Computed values

crystal & space group & system & theory & remark & result \\
\hline
nickel monosilicide & #62 & one excess Ge atom, having taken the site of one Si, which it pushed off & r2SCAN meta-GGA & - & Bader charge of Ge 0.23 e; magnetic moment of Ge 0 μB; relaxation volume 21.7 Å³; shortest Ge-Ni distance 2.19 Å; shortest Ge-Si distance 2.56 Å \\
clean Ta(110) & - & Ge atom (in GeH; bonded to H, and to 4 Ta of the surface) of reacted GeH4 (split into GeH (on Ta) and 3 × H (on Ta)), coverage 0.81 per nm² & r2SCAN on r2SCAN+rVV10 geometries & other products may be lower & Bader charge of Ge (ground state) -0.44 e; Bader charge of Ge (with the core hole, counting its charge) -0.63 e; adsorbate's gain of Bader electrons with the core hole (which overstates the charge transfer) 1.11 \\
silicon & #227 & cleavage along a (111) plane doped with Ge at Si sites, 7.8 Ge per nm² or 1 per primitive cell of the plane, neutral cell, cut between atomic planes 2.36 Å apart, with Ge on the relaxed surface after cleaving & r2SCAN meta-GGA & - & Bader charge of Ge -0.37 e; shortest Ge-Si distance 2.347 Å; height of Ge above the outermost host atom 0.76 Å; magnetic moment of Ge 0.31 μB \\
interstitially incorporated Ge in amorphous ZrB₂ & - & relaxed from the largest voids, mean over sites & r2SCAN meta-GGA & a learned potential made the glass & Bader charge of Ge (at rest) -0.47 e; Bader volume of Ge (at rest) 16.8 Å³; magnetic moment of Ge (at rest) 0 μB; distance from Ge to its nearest atom (at rest) 2.18 Å \\